Computed values

With AM05, we obtain for Br substituting for Se in a sheet of PtSSe (1 in 12) (remark: doubtful: a missing or small moment may come from starting with too little spin, or none) a theoretical energy separation between the highest filled and lowest empty states of 0.000 eV.
With HISS, we obtain for β-Cu3V2O8 (remark: not the ground state) a theoretical energy separation between the highest filled and lowest empty states of 3.435 eV and a highest spin magnetic moment among all atomic sites of 0.794 Bohr magnetons.
With DFT-LDA, we obtain for trigonal Ta2Nb3V2N7 [P3m1] a theoretical energy separation between the highest filled and lowest empty states of 0.000 eV.
With HSE06 hybrid DFT, we obtain for a Cu atom occupying a Ru lattice site in monoclinic Ta2RuSi2 [C2/m] (1 in every 6 substituted) a theoretical energy separation between the highest filled and lowest empty states of 0.000 eV.
With AM05, we obtain for Sn substituting for S (4-fold site) in AgAlS2 [P3m1] (1 in 18) a theoretical energy separation between the highest filled and lowest empty states of 0.000 eV.
Calculations on trigonal W2Mo2S5Te3 [P3m1] with r2SCAN+rVV10 yield a theoretical energy separation between the highest filled and lowest empty states of 0.047 eV.
With r2SCAN meta-GGA, we obtain for a neutral native As interstitial in trigonal Ga8As7Sb [P3m1] (supercell size: 48 atoms) a theoretical energy separation between the highest filled and lowest empty states of 0.000 eV.
Calculations on a neutral Al monovacancy (site 5 of 6) in rhombohedral GaAl6N3P4 [R3m] (supercell size: 42 atoms) with r2SCAN meta-GGA yield a theoretical energy separation between the highest filled and lowest empty states of 0.000 eV.